At the DFT (LDA) level, a MgLaNi2P2(11-20) slab (P-3m1, trigonal) (d_slab = 7.9 Å) shows a density of electronic states g(E) within roughly 0.2 eV on either side of the Fermi level of 0.613 states/eV per atom.